DFT results

amorphous indium gallium oxide with an atomic In:Ga ratio of 2:1, 108 O atoms, defect-free, melt-quenched sample 8 by DFT-r2SCAN (remark: not checked against measurements; a learned potential made the glass) → rms deviation of per-atom initial-state O 1s shifts from their mean 0.32 eV, lowest O 1s core-electron binding energy (CEBE) shift from the site average in the initial-state picture -0.76 eV, highest initial-state O 1s core-level shift (CLS) with respect to the atoms' mean binding energy 0.80 eV